compound, case, method, remark, result
CoCp2 adsorbed on bare AlN(10-10), "molecular adsorption, coverage 1.08 nm⁻²", r2SCAN+rVV10, "partly dissociated, with a bond stretched by over 18%; a dense layer's value rather than a lone molecule's; at best metastable, as a reacted form is lower in r2SCAN+rVV10", "shortest Co_ads–Al_surf bond distance 2.48 Å; shortest C_ads–Al_surf bond distance 2.27 Å; shortest Co_ads–N_surf bond distance 2.00 Å; largest Co-C bond length change, adsorbed minus free molecule 1.569 Å; largest C-C bond length change upon adsorption -0.033 Å; largest C-H bond length change, adsorbed minus free molecule 0.025 Å"
CoCp(CO)2 adsorbed on Al/Co-terminated CoAl(110), -, rev-vdW-DF2, the program warned about an electronic state, smallest bond length between Co of the adsorbate and Al of the surface 2.45 Å; shortest Co(adsorbate)–Co(surface) bond length 2.57 Å; smallest bond length between C of the adsorbate and Co of the surface 1.83 Å; maximum Co-C bond length within the adsorbate 2.17 Å; d_max(C-C) within the adsorbate 1.43 Å; adsorbate C–O bond length 1.20 Å
"Co(CO)₃(NO)/NiAl(110), clean surface", "molecular adsorption, coverage 1.08 nm⁻²", r2SCAN+rVV10, -, "shortest Co_ads–Al_surf bond distance 2.56 Å; shortest N_ads–Al_surf bond distance 1.90 Å; shortest C_ads–Ni_surf bond distance 1.89 Å; shortest N_ads–Ni_surf bond distance 1.87 Å; shortest O_ads–Al_surf bond distance 1.81 Å; largest N-O bond length change, adsorbed minus free molecule 0.258 Å"